First-principles data

Q: What does r2SCAN give for θ-CuAl₂ with Zn substituted on Cu sites at the (101)[010] symmetric tilt grain boundary (substituting for Cu on the boundary plane, one solute atom per 0.92 nm²) (remark: not checked against measurements; a lower structure of the clean boundary exists)?
A: The solute segregation energy, referenced to a substitutional site in bulk CuAl₂ (negative values favour segregation) is -0.02 eV.